formula, symmetry, theory, result
monoclinic K5SnBi3, P2_1/c, r2SCAN+rVV10, field gradient Vzz (Sn) -5.52 ×10²¹ V/m²; field gradient's asymmetry (Sn) 0.54
tetragonal LaYSi, P4/nmm, r2SCAN, "electrons per atom (filled shells, La 5d) 2.1; band centre from the Fermi level (filled shells, La 5d) -1.65 eV; electrons per atom (filled shells, La 4f) 0.1; band centre from the Fermi level (filled shells, La 4f) -1.33 eV; electrons per atom (filled shells, Y 4d) 2.1; band centre from the Fermi level (filled shells, Y 4d) -1.85 eV"
monoclinic PtAu(SO4)2, C2/m, r2SCAN, hole mass (at 17° from the normal to the ab plane) 2.0 m_e; hole mass (along b) 2.4 m_e; hole mass (at 17° from a) 6.4 m_e
monoclinic Ag3Mn2Br8, C2/m, r2SCAN+U+rVV10, resistivity times mean free path along worst axis 826 ×10⁻¹⁶ Ω m²; spin polarisation of current 100 %